Calculated properties

We ran r²SCAN+rVV10 on monoclinic Ba$_{12}$Pd$_{5}$Pt (No. 12) and found that its electric field gradient V$_{zz}$ at Pt is -1.90 ×10²¹ V/m² and its EFG asymmetry parameter η at the Pt site is 0.03.
When orthorhombic SrPtCu$_{2}$ (No. 59) is calculated with DFT-r2SCAN, the electric field gradient V$_{zz}$ at Pt is 16.0 ×10²¹ V/m² and the EFG asymmetry parameter η at the Pt site is 0.11.
When tetragonal CaY$_{2}$Au$_{2}$ (No. 127) is calculated with DFT-r2SCAN, the electric field gradient V$_{zz}$ at Au is -16.4 ×10²¹ V/m², the EFG asymmetry parameter η at the Au site is 0.64, the Au quadrupolar coupling magnitude is 217 MHz and the Au NQR frequency ν$_{NQR}$ (highest line) is 116 MHz.
We ran DFT-r2SCAN on monoclinic Ag$_{3}$AuZn (No. 12) and found that its electric field gradient V$_{zz}$ at Au is -5.92 ×10²¹ V/m², its EFG asymmetry parameter η at the Au site is 0.87, its Au quadrupolar coupling magnitude is 78.4 MHz and its Au NQR frequency ν$_{NQR}$ (highest line) is 43.9 MHz.
We ran DFT-r2SCAN on trigonal Pt$_{2}$Ga$_{2}$Al (No. 164) and found that its electric field gradient V$_{zz}$ at Pt is -1.12 ×10²¹ V/m² and its EFG asymmetry parameter η at the Pt site is 0.00.
We ran r²SCAN+rVV10 on Cs3Hg2CdBr9 (P-3m1) and found that its electric field gradient V$_{zz}$ at Hg is -0.24 ×10²¹ V/m², its EFG asymmetry parameter η at the Hg site is 0.00, its Hg quadrupolar coupling magnitude is 2.23 MHz and its Hg NQR frequency ν$_{NQR}$ (highest line) is 1.12 MHz.
We ran DFT-r2SCAN on LaMg2Au2Ge2 (R-3m) and found that its electric field gradient V$_{zz}$ at Au is 12.4 ×10²¹ V/m², its EFG asymmetry parameter η at the Au site is 0.00, its Au quadrupolar coupling magnitude is 164 MHz and its Au NQR frequency ν$_{NQR}$ (highest line) is 82.0 MHz.
We ran DFT-r2SCAN on tetragonal LaAu$_{3}$Si (No. 107) and found that its electric field gradient V$_{zz}$ at Si is 0.52 ×10²¹ V/m².
We ran r²SCAN+rVV10 on cinnabar-type mercuric telluride and found that its electric field gradient V$_{zz}$ at Hg is -43.3 ×10²¹ V/m², its EFG asymmetry parameter η at the Hg site is 0.09, its Hg quadrupolar coupling magnitude is 405 MHz and its Hg NQR frequency ν$_{NQR}$ (highest line) is 203 MHz.
We ran DFT-r2SCAN on Mg6Ir2Cu (P-3m1) and found that its electric field gradient V$_{zz}$ at Ir is -3.47 ×10²¹ V/m², its EFG asymmetry parameter η at the Ir site is 0.00, its Ir quadrupolar coupling magnitude is 68.4 MHz and its Ir NQR frequency ν$_{NQR}$ (highest line) is 34.2 MHz.
We ran DFT-r2SCAN on tetragonal Lu$_{2}$Au$_{2}$In (No. 127) and found that its electric field gradient V$_{zz}$ at Au is -16.6 ×10²¹ V/m² and its EFG asymmetry parameter η at the Au site is 0.98.
When rhombohedral HgHfSe$_{2}$ (No. 166) is calculated with r²SCAN+rVV10, the electric field gradient V$_{zz}$ at Hg is 0.95 ×10²¹ V/m², the EFG asymmetry parameter η at the Hg site is 0.00, the Hg quadrupolar coupling magnitude is 8.89 MHz and the Hg NQR frequency ν$_{NQR}$ (highest line) is 4.44 MHz.
We ran DFT-r2SCAN on tetragonal Mg$_{4}$AuIn$_{2}$ (No. 139) and found that its electric field gradient V$_{zz}$ at Au is 14.5 ×10²¹ V/m² and its EFG asymmetry parameter η at the Au site is 0.00.
When monoclinic Ca$_{8}$PdAu$_{2}$ (No. 8) is calculated with DFT-r2SCAN, the electric field gradient V$_{zz}$ at Au is -17.1 ×10²¹ V/m² and the EFG asymmetry parameter η at the Au site is 0.42.
We ran DFT-r2SCAN on hexagonal LaAuO$_{2}$ (No. 194) and found that its electric field gradient V$_{zz}$ at Au is -44.2 ×10²¹ V/m² and its EFG asymmetry parameter η at the Au site is 0.00.
When AuHf4N2S (P-6m2) is calculated with DFT-r2SCAN, the electric field gradient V$_{zz}$ at Au is -52.4 ×10²¹ V/m², the EFG asymmetry parameter η at the Au site is 0.00, the Au quadrupolar coupling magnitude is 693 MHz and the Au NQR frequency ν$_{NQR}$ (highest line) is 347 MHz.